Computed values

We ran r²SCAN+U on Rb2NiF5 (P4/mmm) and found that its volumetric mass density is 3.75 g/cm³ and its E_compound − E_competing phases is -9 meV/atom.
We ran DFT (r2SCAN) on Zn2FeSrH8 (P-3m1, #164) and found that its formation enthalpy is -0.19 eV/atom.
We ran DFT-PBE on CrSeCl (P3m1, #156) and found that its formation enthalpy is -0.84 eV/atom.
When Ru2PrB2 (Fddd, #70) is calculated with DFT-PBE, the formation enthalpy is -0.48 eV/atom.
We ran DFT (r2SCAN) on AgTlCs2F6 (R-3m, #166) and found that its volumetric mass density is 5.67 g/cm³, its E_compound − E_competing phases is 40 meV/atom and its cohesive energy per atom is 3.44 eV/atom.
We ran DFT (r2SCAN) on CuTi5P3 (Amm2, #38) and found that its magnetization M is 0.00 μ_B/atom.
We ran DFT (r2SCAN) on Co4Si3B (R3, #146) (remark: the magnetic order is undecided) and found that its maximum local moment m_max is 0.59 Bohr magnetons, its magnetization is 0.00 T, its absolute value of the spin polarization at E_F is 0.0 % and its E(lowest non-FM order) − E(FM) is -3.6 meV per magnetic atom.
When Ir2Co3Fe11 (P4/mmm, #123) is calculated with DFT (r2SCAN), the volume is 12.1 A^3/atom.